Simulation summary

## LiMnSb [P4/nmm, No. 129]
mTASK results
largest spin moment on one atom: 4.515 μB

## CdGa2HfO6 [P-3m1, No. 164]
DFT-LDA results
remark: doubtful: it includes the strain energy of another functional's geometry
energy of formation: -2.46 eV per atom

## Rh5PtNi2 [Cm]
r2SCAN meta-GGA results
density of states within about 0.4 eV of the Fermi level: 1.163 states/eV per atom
spin polarisation near the Fermi level: -17.90 %
largest spin moment on one atom: 1.066 μB

## GaNi2V [I4/mmm, No. 139], (100)-oriented surface, 7.8 Å thick film
HSEsol results
computed band gap: 0.00 eV

## CrKS2 [P-3m1, No. 164], (10-10)-oriented surface, 12.4 Å thick film
SCAN results
electron affinity: 2.94 eV

## GeO4Pb2 [Pmc21, No. 26]
r2SCAN meta-GGA results
mean distance from Ge to its 3 nearest neighbours: 1.922 Å

## In6P5As [C2], (100) surface, 6.3 Å film
r2SCAN meta-GGA results
electron affinity: 4.49 eV

## ZnTa2O6 [P42/mnm]
HISS results
computed widest gap near the Fermi level: 5.285 eV
computed gap between filled and empty levels: 5.285 eV
experimental value: ZnTa2O6 (Pbcn): band gap 4.36 eV